The (0 1 0) surface plane of KCNSe in P2₁/c, no. 14 (7.5 Å film) was studied in BEEF-vdW, where its ionization energy equals 5.7 eV. Within DFT-LDA, the (0 1 0) surface plane of Na₂CN₂ (sodium carbodiimide) in C2/m, no. 12 (14.8 Å film) is found to have an ionization energy of 4.6 eV. Within r2SCAN+D3(BJ), a 2D sheet of SnZrS₄ in Pmc2₁, no. 26 (2 layers) is found to have an ionization energy of 6.9 eV. Within rev-vdW-DF2, a 2D sheet of TeS₂ (tellurium disulfide) in C2, no. 5 (4 layers) is found to have an ionization energy of 5.5 eV. The (101) surface of MgIn2Po4 in I-42m (11.4 Å film) was studied in r2SCAN+D3(BJ)-ATM, where its ionization energy equals 5.1 eV. A 2D sheet of MoWTeS₂Se was studied in TPSS (remark: doubtful), where its ionization energy equals 6.0 eV. The (100) surface of GaP in P42/mnm (13.3 Å film) was studied in r²SCAN, where its ionization energy equals 5.6 eV. When GaP (F-43m) is measured, the ionisation energy is 5.65 eV ((100) face, cleaned and annealed surface, UV photoemission). Within r²SCAN, a sheet of Ti2VSn2S10 in C2/m (1 layer) is found to have an ionization energy of 6.5 eV. Within GGA-PBEsol, the (101̄0) surface plane of Rb₂FrBr₃ in P3̄m1, no. 164 (4.3 Å film) is found to have an ionization energy of 5.1 eV. The (1 0 1) surface plane of Cs₂PoCl₂Br₄ in I4/mmm, no. 139 (12.5 Å film) was studied in r²SCAN, where its ionization energy equals 6.6 eV. Within DFT-LDA, the (11-20) surface of Al2B2P3Sb in R3m (7.3 Å film) is found to have an ionization energy of 5.1 eV. A sheet of RhTeBr in C2/m (3 layers) was studied in r2SCAN+D3(BJ)-ATM, where its ionization energy equals 5.4 eV. Within GGA-PBEsol, the (0 1 0) surface plane of CoBa₂B₂O₆ in C2/m, no. 12 (7.9 Å film) (remark: not the ground state) is found to have an ionization energy of 3.8 eV. Within GGA-PBEsol, a slab model of the (100) surface of Al₂BP₃ (about 7 Å thick (on the ordered crystal's own axes), with N for the outermost P) is found to have an ionization energy of 4.8 eV. Within GGA-PBEsol, the (1 0 0) surface plane of Ga₅N₂P₂As in Imm2, no. 44 (7.3 Å film) is found to have an ionization energy of 4.6 eV. Within HSE12, the (11-20) surface of Pb2CdSnSe4 in R3m (10.5 Å film) is found to have an ionization energy of 5.1 eV. The (1 0 0) surface plane of α-dimagnesium tricarbide (7.9 Å film) was studied in HSE12s, where its ionization energy equals 4.9 eV. Within HSE03, the (100) surface of In4AlP4As in I-4m2 (4.1 Å film) is found to have an ionization energy of 5.5 eV. A (11-20) film of LiBr (about 8 Å thick, with I for the outermost Br) was studied in HSE, where its ionization energy equals 7.6 eV. The (112̄0) surface plane of Bi₂UO₆ in P3̄m1, no. 164 (5.8 Å film) was studied in HSEsol, where its ionization energy equals 6.9 eV. The (112̄0) surface plane of Lu₂O₂Se (lutetium oxyselenide) in P3̄m1, no. 164 (5.6 Å film) was studied in PBEsol+D3, where its ionization energy equals 4.0 eV. Within r²SCAN, the (1 0 0) surface plane of SnSe₃ in P2₁/m, no. 11 (5.6 Å film) is found to have an ionization energy of 5.1 eV. Within HSEsol, a (100) film of Tl2HSBr (about 12 Å thick (on the ordered crystal's own axes), with K for the outermost Tl) is found to have an ionization energy of 5.1 eV. As_S⁰ in a sheet of SiAsS (36-atom cell) was studied in HSE12s (remark: doubtful), where its ionization energy equals 6.1 eV. Within BEEF-vdW, the (0 1 0) surface plane of Nb₃AsP₂ in Fdd2, no. 43 (14.3 Å film) is found to have an ionization energy of 4.2 eV. Within GGA-PBEsol, a sheet of AsSeCl is found to have an ionization energy of 5.8 eV. Within SCAN, a sheet of InSbSe3 in Cmc21 (1 layer) is found to have an ionization energy of 5.3 eV. Within DFT-LDA, a slab model of the (101̄0) surface of Be₃N₂ (triberyllium dinitride) (about 7 Å thick) is found to have an ionization energy of 5.0 eV. The (0 1 0) surface plane of ordered InP₀.₈Sb₀.₂ in Imm2, no. 44 (10.6 Å film) was studied in mTASK, where its ionization energy equals 4.7 eV. Within DFT-LDA, a 2D sheet of γ-H₄NBr in P4/nmm, no. 129 (1 layer) is found to have an ionization energy of 7.3 eV. Within HSE, the (1 1 0) surface plane of CdCu₂SiS₂Te₂ in Fmm2, no. 42 (14.4 Å film) is found to have an ionization energy of 5.6 eV. The (0 0 1) surface plane of ullmannite-type IrSbSe (9.3 Å film) was studied in HSE12, where its ionization energy equals 5.4 eV.